r2SCAN predicts that Co2FeScC in P4/mmm has an average volume per atom of 11.3 Å^3/atom. r2SCAN predicts that Co2Sc3Si4 in C2/m has a stiffness coefficient c44 of 88.1 GPa, a stiffness coefficient c55 of 61.1 GPa, a stiffness coefficient c66 of 112 GPa, a stiffness coefficient c15 of 2.6 GPa, a stiffness coefficient c25 of 6.5 GPa and a stiffness coefficient c35 of -32.5 GPa. r2SCAN predicts that MgY2La5 in Fmm2 has a density of 5.36 g/cm^3. r²SCAN+U+rVV10 gives TlMgFe2Cl8 in P-1 a DOS at the Fermi level (SOC included) of 0.75 per eV per atom. r2SCAN gives K5AsO4F2 in Amm2 a DOS effective mass m_d* of the conduction band of 0.54 m_e, an effective density of states in the conduction band at room temperature of 1e+19 cm^-3, a ΔE to next CB of 2.02 eV, a hole eff. mass of 7.9 m_e, a hole density-of-states effective mass of 20 m_e and a valence-band effective DOS at room temperature of 2.3e+21 cm^-3. r2SCAN gives PtNiFe4 in Pmmm a 400–700 nm absorption cross section per volume of a sphere in water in the small-particle limit of 15 μm²/μm³ and a 700–1350 nm absorption cross section per volume of a sphere in water in the small-particle limit of 5.3 μm²/μm³. r2SCAN predicts that Nb7Ta3 in C2/m has an elastic shear modulus of 41.1 GPa, an E of 115 GPa, a Poisson's ratio ν of 0.40, a density of 11 g/cm^3, a B of 184 GPa and a universal elastic anisotropy (A_U) of 0.43. r2SCAN gives K3NbO9As2 in Pnma an average volume of potassium atoms by Bader partitioning of 19.7 Å3, an average volume of niobium atoms by Bader partitioning of 9.4 Å3, an average volume of arsenic atoms by Bader partitioning of 8.2 Å3 and an average volume of oxygen atoms by Bader partitioning of 16.9 Å3. r²SCAN+rVV10 gives ReHgK2Cl8 in P2/m an average volume of potassium atoms by Bader partitioning of 21.3 Å3, an average volume of mercury atoms by Bader partitioning of 23.9 Å3, an average volume of rhenium atoms by Bader partitioning of 13.4 Å3 and an average volume of chlorine atoms by Bader partitioning of 32.0 Å3. r2SCAN predicts that Sn2Mo in P6222 has a resistivity–mean free path product along the worst axis of 61.9 ×10⁻¹⁶ Ω m². r2SCAN gives Al5PdRhBa in Imm2 a zz component of the Pd electric-field-gradient tensor in its principal axis system of -2.34 ×10²¹ V/m², an EFG asymmetry parameter η at the Pd site of 0.29, a magnitude of e²qQ/h at the Pd site of 37.3 MHz and a highest-frequency Pd NQR line of 11.0 MHz. r2SCAN gives Rh2LaSbP in P4/nmm an average volume of lanthanum atoms by Bader partitioning of 21.0 Å3, an average volume of rhodium atoms by Bader partitioning of 18.8 Å3, an average volume of antimony atoms by Bader partitioning of 22.4 Å3 and an average volume of phosphorus atoms by Bader partitioning of 16.1 Å3. r2SCAN gives Tl2CdZnF6 in P4/mmm a DOS effective mass m_d* of the conduction band of 0.57 m_e, an effective density of states in the conduction band at room temperature of 1.1e+19 cm^-3, a ΔE to next CB of 1.24 eV, a hole eff. mass of 0.94 m_e, a hole density-of-states effective mass of 2.2 m_e and a valence-band effective DOS at room temperature of 8e+19 cm^-3. r2SCAN predicts that Sc6IrGe2 in P-62m has a number of electrons in occupied 3d states per Sc atom of 1.8, an E_F-referenced center of mass of the occupied Sc 3d partial DOS of -1.87 eV, a number of electrons in occupied 5d states per Ir atom of 8.0, an E_F-referenced center of mass of the occupied Ir 5d partial DOS of -3.22 eV, a number of electrons in occupied 4s states per Ge atom of 1.5 and an E_F-referenced center of mass of the occupied Ge 4s partial DOS of -8.74 eV. r2SCAN predicts that Al4ZnPt in I41/amd has an unscreened Drude ħω_p of 6.91 eV, a minimum principal-axis bare plasma energy ħω_p,min of 6.83 eV, a ħω of the lowest plasmon of 16.36 eV, a Q_LSP (−ε′/ε″) at 633 nm of 0.30, a solar absorptance of an opaque sample of 32 % and a daylight transmittance of a 10 nm film of 45 %. r²SCAN+rVV10 predicts that Tm3SmLi4Te8 in R-3m has an electron band mass of 0.42 m_e. r2SCAN gives AlGa3Zn4Y2 in P-4m2 a resistivity–mean free path product along the worst axis of 24.8 ×10⁻¹⁶ Ω m². r2SCAN predicts that Fr2SeF6 in P-3m1 has an energy separation ΔE to the next valence band of 2.11 eV. r²SCAN+U predicts that CrP2O7 in P21/c has an electron band mass of 6.80 m_e. r²SCAN+rVV10 predicts that Eu2RbCsSb2 in P4mm has a m_n* parallel to the (001) plane of 1.1 m_e and an electron effective mass along [001] of 0.57 m_e. r2SCAN predicts that IrLa4Si3 in Pmm2 has an average partial charge on lanthanum by Bader partitioning of 1.26 e, an average partial charge on iridium by Bader partitioning of -1.93 e and an average partial charge on silicon by Bader partitioning of -1.04 e. r²SCAN+rVV10 gives Sn2MnBiSe5 in Cmc21 a net spin moment of 0.45 μ_B/atom. r2SCAN gives Sn4Cu4Tb3 in Immm a number of electrons in occupied 5d states per Tb atom of 2.3, an E_F-referenced center of mass of the occupied Tb 5d partial DOS of -2.36 eV, a number of electrons in occupied 3d states per Cu atom of 9.7, an E_F-referenced center of mass of the occupied Cu 3d partial DOS of -3.14 eV, a number of electrons in occupied 5s states per Sn atom of 1.4 and an E_F-referenced center of mass of the occupied Sn 5s partial DOS of -7.88 eV. r2SCAN predicts that Hf4PdZn in Cmmm has a magnitude of e²qQ/h at the Zn site of 11.5 MHz and a highest-frequency Zn NQR line of 3.44 MHz.